First-principles data

- EtCpH adsorbed on Ru(10-11), EtCpH: 1-ethylcyclopentadiene: optB88-vdW//rev-vdW-DF2 (remark: the same calculation in rev-vdW-DF2 missed its lab check on binding energies) adsorption free energy in the harmonic approximation at 200 °C and 10 Pa -1.27 eV, adsorption free energy in the harmonic approximation at 300 °C and 10 Pa -0.96 eV, adsorption free energy in the harmonic approximation at 400 °C and 10 Pa -0.66 eV
- Al/Ir-terminated IrAl(110) surface with adsorbed CpAl(CH₃CH(CH₂)CH₃)2: r2SCAN+rVV10//rev-vdW-DF2 (remark: the same calculation in rev-vdW-DF2 missed its lab check on binding energies) adsorption free energy in the harmonic approximation at 200 °C and 10 Pa -2.22 eV, adsorption free energy in the harmonic approximation at 300 °C and 10 Pa -1.86 eV, adsorption free energy in the harmonic approximation at 400 °C and 10 Pa -1.51 eV
- AlH₂(Me-amd) on Rh(111), Me-amd: N,N'-dimethylacetamidinate: r2SCAN+rVV10//rev-vdW-DF2 (remark: the same calculation in rev-vdW-DF2 missed its lab check on binding energies; a bond is so stretched that an adsorbate may be little more than its pieces; some starts fell apart, so it may be short-lived; the slab's lower magnetic state isn't used) adsorption free energy in the harmonic approximation at 200 °C and 10 Pa -2.89 eV, adsorption free energy in the harmonic approximation at 300 °C and 10 Pa -2.63 eV, adsorption free energy in the harmonic approximation at 400 °C and 10 Pa -2.38 eV
- cyclo[CH₂CH₂CH₂CH₂CH₂CH₂CHCH] surface species on copper (111): rev-vdW-DF2 (remark: this method missed its lab check on binding energies) adsorption free energy in the harmonic approximation at 200 °C and 10 Pa 0.49 eV, adsorption free energy in the harmonic approximation at 300 °C and 10 Pa 0.76 eV, adsorption free energy in the harmonic approximation at 400 °C and 10 Pa 1.02 eV
- Al(CH₃)₂F* on Mo(111): optB88-vdW//rev-vdW-DF2 (remark: the same calculation in rev-vdW-DF2 missed its lab check on binding energies) adsorption free energy in the harmonic approximation at 200 °C and 10 Pa -1.48 eV, adsorption free energy in the harmonic approximation at 300 °C and 10 Pa -1.18 eV, adsorption free energy in the harmonic approximation at 400 °C and 10 Pa -0.89 eV
- HCl–MoSi₂(110) adsorption system (tetragonal substrate, molybdenum/silicon surface termination): rev-vdW-DF2 (remark: this method missed its lab check on binding energies; some starts fell apart, so it may be short-lived) adsorption free energy in the harmonic approximation at 200 °C and 10 Pa 0.51 eV, adsorption free energy in the harmonic approximation at 300 °C and 10 Pa 0.71 eV, adsorption free energy in the harmonic approximation at 400 °C and 10 Pa 0.91 eV
- WBr₄* on W(110): rev-vdW-DF2 (remark: this method missed its lab check on binding energies; some starts fell apart, so it may be short-lived) adsorption free energy in the harmonic approximation at 200 °C and 10 Pa -4.40 eV, adsorption free energy in the harmonic approximation at 300 °C and 10 Pa -4.11 eV, adsorption free energy in the harmonic approximation at 400 °C and 10 Pa -3.81 eV
- NO adsorbate on Al₃Ti(110), Al-terminated: RPBE//rev-vdW-DF2 (remark: the same calculation in rev-vdW-DF2 missed its lab check on binding energies) adsorption free energy in the harmonic approximation at 200 °C and 10 Pa -0.76 eV, adsorption free energy in the harmonic approximation at 300 °C and 10 Pa -0.50 eV, adsorption free energy in the harmonic approximation at 400 °C and 10 Pa -0.24 eV
- O₂* on Al/Rh-terminated RhAl(110): r2SCAN+rVV10//rev-vdW-DF2 (remark: the same calculation in rev-vdW-DF2 missed its lab check on binding energies; some starts fell apart, so it may be short-lived) adsorption free energy in the harmonic approximation at 200 °C and 10 Pa -0.14 eV, adsorption free energy in the harmonic approximation at 300 °C and 10 Pa 0.11 eV, adsorption free energy in the harmonic approximation at 400 °C and 10 Pa 0.36 eV
- HBr* on the Mo/N-terminated β-Mo₂N(001) surface: rev-vdW-DF2 (remark: this method missed its lab check on binding energies; some starts fell apart, so it may be short-lived) adsorption free energy in the harmonic approximation at 200 °C and 10 Pa 0.49 eV, adsorption free energy in the harmonic approximation at 300 °C and 10 Pa 0.70 eV, adsorption free energy in the harmonic approximation at 400 °C and 10 Pa 0.91 eV
- H2O adsorbed on Al/Ni-terminated NiAl(110): r2SCAN+rVV10//rev-vdW-DF2 (remark: the same calculation in rev-vdW-DF2 missed its lab check on binding energies) adsorption free energy in the harmonic approximation at 200 °C and 10 Pa 0.44 eV, adsorption free energy in the harmonic approximation at 300 °C and 10 Pa 0.65 eV, adsorption free energy in the harmonic approximation at 400 °C and 10 Pa 0.86 eV
- AlCl* on Co(0001): RPBE//rev-vdW-DF2 (remark: the same calculation in rev-vdW-DF2 missed its lab check on binding energies) adsorption free energy in the harmonic approximation at 200 °C and 10 Pa -1.10 eV, adsorption free energy in the harmonic approximation at 300 °C and 10 Pa -0.87 eV, adsorption free energy in the harmonic approximation at 400 °C and 10 Pa -0.65 eV
- adsorbed HCp on the (110) surface of CoSi₂ terminated by both cobalt and silicon: r2SCAN+rVV10//rev-vdW-DF2 (remark: the same calculation in rev-vdW-DF2 missed its lab check on binding energies) adsorption free energy in the harmonic approximation at 200 °C and 10 Pa -0.47 eV, adsorption free energy in the harmonic approximation at 300 °C and 10 Pa -0.17 eV, adsorption free energy in the harmonic approximation at 400 °C and 10 Pa 0.11 eV
- CH2CHCHCHCCH adsorbed on Al-terminated θ-CuAl2(001): RPBE//rev-vdW-DF2 (remark: the same calculation in rev-vdW-DF2 missed its lab check on binding energies) adsorption free energy in the harmonic approximation at 200 °C and 10 Pa -0.34 eV, adsorption free energy in the harmonic approximation at 300 °C and 10 Pa 0.00 eV, adsorption free energy in the harmonic approximation at 400 °C and 10 Pa 0.32 eV
- CH₃* on Al/Sc-terminated Al₃Sc(111): r2SCAN+rVV10//rev-vdW-DF2 (remark: the same calculation in rev-vdW-DF2 missed its lab check on binding energies) adsorption free energy in the harmonic approximation at 200 °C and 10 Pa -0.83 eV, adsorption free energy in the harmonic approximation at 300 °C and 10 Pa -0.60 eV, adsorption free energy in the harmonic approximation at 400 °C and 10 Pa -0.36 eV
- SiF₃I(ads) on Si-terminated TiSi₂(111), C54 phase: r2SCAN+rVV10//rev-vdW-DF2 (remark: the same calculation in rev-vdW-DF2 missed its lab check on binding energies) adsorption free energy in the harmonic approximation at 200 °C and 10 Pa 0.88 eV, adsorption free energy in the harmonic approximation at 300 °C and 10 Pa 1.12 eV, adsorption free energy in the harmonic approximation at 400 °C and 10 Pa 1.36 eV
- SiH3CH2CHCH2 adsorbed on Ni/Si-terminated NiSi(010) (axes b < a < c): RPBE//rev-vdW-DF2 (remark: the same calculation in rev-vdW-DF2 missed its lab check on binding energies) adsorption free energy in the harmonic approximation at 200 °C and 10 Pa 0.13 eV, adsorption free energy in the harmonic approximation at 300 °C and 10 Pa 0.45 eV, adsorption free energy in the harmonic approximation at 400 °C and 10 Pa 0.77 eV
- Al(CH3CH(CH2)CH3)2(Me-amd) adsorbed on Al-terminated RuAl(100), Me-amd: N,N'-dimethylacetamidinate: rev-vdW-DF2 (remark: this method missed its lab check on binding energies) adsorption free energy in the harmonic approximation at 200 °C and 10 Pa -0.16 eV, adsorption free energy in the harmonic approximation at 300 °C and 10 Pa 0.19 eV, adsorption free energy in the harmonic approximation at 400 °C and 10 Pa 0.54 eV
- IrF₃ adsorbate on IrSi(011) with Si termination, indexed with axes b < a < c: rev-vdW-DF2 (remark: this method missed its lab check on binding energies; some starts fell apart, so it may be short-lived) adsorption free energy in the harmonic approximation at 200 °C and 10 Pa -3.66 eV, adsorption free energy in the harmonic approximation at 300 °C and 10 Pa -3.37 eV, adsorption free energy in the harmonic approximation at 400 °C and 10 Pa -3.08 eV
- Al-terminated γ-TiAl(110) surface with adsorbed Al(N(CH₃)₂)I2: RPBE//rev-vdW-DF2 (remark: the same calculation in rev-vdW-DF2 missed its lab check on binding energies; some starts fell apart, so it may be short-lived) adsorption free energy in the harmonic approximation at 200 °C and 10 Pa 0.15 eV, adsorption free energy in the harmonic approximation at 300 °C and 10 Pa 0.45 eV, adsorption free energy in the harmonic approximation at 400 °C and 10 Pa 0.75 eV
- SiClF₃ adsorbate on PtSi(011) with Si termination, indexed with axes b < a < c: r2SCAN+rVV10//rev-vdW-DF2 (remark: the same calculation in rev-vdW-DF2 missed its lab check on binding energies) adsorption free energy in the harmonic approximation at 200 °C and 10 Pa 0.84 eV, adsorption free energy in the harmonic approximation at 300 °C and 10 Pa 1.06 eV, adsorption free energy in the harmonic approximation at 400 °C and 10 Pa 1.29 eV
- SiH3I adsorbed on Si-terminated NbSi2(10-12): r2SCAN+rVV10//rev-vdW-DF2 (remark: the same calculation in rev-vdW-DF2 missed its lab check on binding energies; some starts fell apart, so it may be short-lived) adsorption free energy in the harmonic approximation at 200 °C and 10 Pa 0.64 eV, adsorption free energy in the harmonic approximation at 300 °C and 10 Pa 0.86 eV, adsorption free energy in the harmonic approximation at 400 °C and 10 Pa 1.09 eV
- PF₃* on the Ni-terminated δ-Ni₂Si(100) surface (axes b < a < c): r2SCAN+rVV10//rev-vdW-DF2 (remark: the same calculation in rev-vdW-DF2 missed its lab check on binding energies) adsorption free energy in the harmonic approximation at 200 °C and 10 Pa -0.71 eV, adsorption free energy in the harmonic approximation at 300 °C and 10 Pa -0.47 eV, adsorption free energy in the harmonic approximation at 400 °C and 10 Pa -0.22 eV
- Al(CH3CH(CH2)CH3)3 adsorbed on Al-terminated Al3Ta(110): optB88-vdW//rev-vdW-DF2 (remark: the same calculation in rev-vdW-DF2 missed its lab check on binding energies; some starts fell apart, so it may be short-lived) adsorption free energy in the harmonic approximation at 200 °C and 10 Pa 0.23 eV, adsorption free energy in the harmonic approximation at 300 °C and 10 Pa 0.53 eV, adsorption free energy in the harmonic approximation at 400 °C and 10 Pa 0.83 eV